DFT results

Al on Si's site with added H near the interface of nitrided SiO2 on the polar faces of 4H-SiC, 0.5 Å into the 4H-SiC from interface 1, the Si face, (0001), of 4H-SiC against nitrided SiO2 by HISS (remark: one site in one model; its depth differs with its charge; the same calculation in HSE06 missed its lab check) => E(0/-2) − E_V in terms of the 4H-SiC valence band edge 2.69 eV